Simulation summary

crystal & space group & case & theory & remark & result \\
\hline
V2B3 & Cmcm, no. 63 & - & r²SCAN + Boltzmann transport & this method missed its lab check & electron-phonon resistivity at 295 K along [100] 12.7 μΩ cm; b-axis phonon-limited resistivity at 295 K 16.5 μΩ cm; electrical resistivity due to phonon scattering at 295 K, current along c 10.5 μΩ cm; average electrical resistivity over crystal directions at 295 K, phonon scattering only 12.8 μΩ cm \\
gas-phase reaction HfCpCl3 + SiH3OSiOSiH3 → Hf(SiCl(OSiH3)2)CpCl2 & - & second reactant: a molecular model of a twofold Si, which is a silylene; surface modeled: silica & ωB97X-D3(BJ) & another of the model's groups binds in the highest saddle, which may lie too low & ΔS_TS (298 K, 1 bar, singlet, step 1 of 2, vs. separated reactants) -232.3 J/(mol K); change in zero-point energy from the free reactants to the transition state of step 1 of 2 on the singlet surface 6.5 kJ/mol \\
gas-phase reaction MoO2Br2 + Si(NH2)4 → MoO(NHSi(NH2)3)(OH)Br2 & - & second reactant: a molecular model of an amino group; surface modeled: silicon nitride & r²SCAN-D4//ωB97X-D3(BJ) (ωB97X-V for some structures) & not checked against measurements; the new group bends back onto the metal, which a surface may not allow & molar reaction enthalpy Δ_rH at T = 298 K -32.3 kJ/mol \\
bare β-Si3N4(0001) & - & etch step *Si + *NH2 + HF(g) → *Si-F + NH3(g) (HF turning NH2 into NH3; once the site has reacted with 2 HF), 1.50 nm² cell & rev-vdW-DF2//r²SCAN+rVV10 & not checked against measurements; other bonds change too; the surface is metastable, as it has a lower form & relative energy of the separated products (separated reactants = 0) -0.35 eV \\
amorphous Ga-Zn oxide (Ga:Zn = 1:1) & - & O atom (bonded to 1 Ga and 3 Zn at 1.91 to 1.98 Å), defect-free, quenched sample 1 & DFT (r2SCAN) & such values missed their lab check; a learned potential made the glass & electric quadrupole coupling constant C_Q of the O-17 nucleus 1.85 MHz; quadrupolar asymmetry 0.18 \\
bare, unpassivated (110) RuAl & - & Cl atom (in AlCl2; bonded to Al) of reacted AlCl3 (split into AlCl2 (on Ru) and Cl (on Al and Ru)), surface concentration Γ = 1.00 nm⁻² & RPBE ΔSCF on r²SCAN+rVV10 geometries & not checked against measurements; other products may be lower & Cl 2p3/2 XPS chemical shift referenced to Cl bonded to Al in the free AlCl3 molecule after addition of the adsorbate-free surface's work function -3.28 eV \\
amorphous InGaZnO4 of low density (5.53 g/cm³) & - & O atom (bonded to 2 In and 2 Ga; 2.74 Å from the defect) at an O vacancy holding one H (charge -1; as H on metal; the missing O was bonded to 3 In and 1 Ga; nearest metals Zn at 1.4 Å, In at 1.8 Å, In at 2.3 Å, Ga at 3.0 Å and Ga at 3.5 Å) & LAK on r²SCAN geometries & such values missed their lab check; a learned potential made the glass; metals trap two of the electrons, and in HSE06 such forms are almost never as stable as charge +1; includes a lasting rearrangement of the glass; the sign means little, as η is near 1 & electric quadrupole coupling constant C_Q of the O-17 nucleus -3.08 MHz \\
2×1-reconstructed Si(001) with unrebonded SB steps, otherwise H-terminated & - & reaction Si3H8(g) → Si2H5* + SiH3* (dissociative adsorption) at two neighbouring atoms of a step's edge (bare Si and bare Si), 4.73 nm² supercell & HSE06-D3(BJ)//r²SCAN+rVV10 & r2SCAN+rVV10 missed its lab check on barriers; a spin crossing wasn't calculated & E_a from the adsorbed state 0.62 eV; relative energy of the transition state (zero = separated reactants) -0.13 eV; reverse barrier 2.68 eV; energetic span of the reaction path (largest rise from any state to a later one) 0.62 eV \\
cubic indium sesquioxide & - & Ni atom occupying an In lattice site, charge -1, spin 1, on the In site with 6 O at a mean 2.18 Å, about S6 symmetry, nucleus: In with 6 O at 2.17 to 2.19 Å, 5.08 Å from the atom with the most spin, mean of 6 alike & r²SCAN on HSE06 geometries & - & ¹¹⁵In nuclear quadrupole coupling constant 142 MHz; Voronoi spin population of the atom 0.000 electrons \\
AsH3 adsorbed on bare C54-TiSi2(001) & - & coverage 0.64 per nm², intact & RPBE & the thin slab distorts; the surface is metastable, as it has a lower form; at best metastable, as a reacted form is lower in r2SCAN+rVV10 & shortest As-Ti bond length between adsorbate and surface 2.76 Å \\
W(110) (clean surface) & - & HfCl4 adsorbed on a full inhibitor layer of butanethiol (bound by BuSH → C4H9* + S* + ½ H2; 2.7 per nm²), 1.48 nm² surface unit cell, gas-phase pressure of 10 Pa & transition-state theory on optB88-vdW//r²SCAN+rVV10 & not checked against measurements; with estimated vibrations & lg θ_eq for molecular adsorption at 250 °C, with no reactions considered -6.5 \\
interstitial proton attached to O at the 180° domain wall lying in the (010) plane of the polar o-phase (Pca2₁) of HfO2 & - & tetragonal mode preserved across the wall, polar layers in registry, charge state +1, defect at (0.25, 0.75, 0.25) in the nonpolar parent cell, 3-fold coordinated O site, one defect per 53 Å² of wall & r²SCAN+rVV10 & not checked against measurements; the proton changes its anion as the wall passes; uncorrected for its images' field, which can attract the wall & absolute domain-to-domain energy difference of the defect 0.008 eV \\
HF/α-Al2O3(0001) adsorption system (15.3 molecules nm⁻², initially clean surface) & - & 1.37 nm² supercell & HSE06//r²SCAN+rVV10 & a rebuilt layer, which a real surface needn't reach & vacuum level shift relative to the unmodified surface, referenced to the electrostatic potential deep in the slab 1.31 eV \\
Mo(110) (clean surface) & - & reaction Ru(PhEt)(Et-chd) → C16H21Ru* + H* (by C-H scission; Ru(PhEt)(Et-chd) = (1-ethyl-1,4-cyclohexadiene)(ethylbenzene)ruthenium), surface cell area 1.12 nm² & RPBE//r²SCAN+rVV10 & r2SCAN+rVV10 missed its lab check on barriers; crowded by its periodic images & ΔE_TS (vs. separated reactants) -0.70 eV \\
Y–O cleavage reaction Y(OH)2(H2O)–OSi(OH)3 + H2O2 in water (yttrium silicate cluster model, O–O bond unbroken) & - & 3 added explicit waters, c(etchant) = 1 mol/L, via initial addition of the new group to the metal & LC-ωPBE-D3(BJ)/SMD//B3LYP-D4 & this method missed its lab check; the change with temperature is unreliable; the metal has fewer neighbors than in many solids, so may react far more easily than its film; the metal may hold too few waters; ωB97M-V's barriers on metals are below measured ones; forms with a further bridge, which can be much lower, were left out & decadic logarithm of the Eyring–Polanyi rate per bond in s⁻¹ at 80 °C with etchant at 1 mol dm⁻³ 5.2 \\
flake-C10 adsorbed on Rh(111) & - & flake-C10: two fused rings of six bare carbon atoms & rev-vdW-DF2 & - & total net Bader charge summed over the adsorbate atoms -1.31 e; ΔΦ (after minus before adsorption) at one adsorbate per 1.57 nm² 0.01 eV; harmonic ν_max of the adsorbate 1281 cm-1 \\